When the (110) facet of L10 PtFe (P4/mmm) (9.5 Å thick) is calculated with AM05, the electronic DOS in a window of about ±0.2 eV centered on the Fermi energy is 0.887 states/eV per atom, the spin polarization P close to the Fermi level is -51.59 % and the largest atomic spin magnetic moment is 3.196 μB.